Calculated properties

Q: What does HISS give for rhombohedral Pb5SSe2Te2 in R3m?
A: The computed smallest direct gap is 1.064 eV and the hole conductivity effective mass (directional harmonic mean) is 0.131 m_0.

Q: What does hybrid DFT (HSE06) give for tetragonal AgPbSeF in P4/nmm ((001) biaxial strain, ε∥ = -1.5%, ε⊥ = 0)?
A: The computed smallest direct gap is 2.464 eV.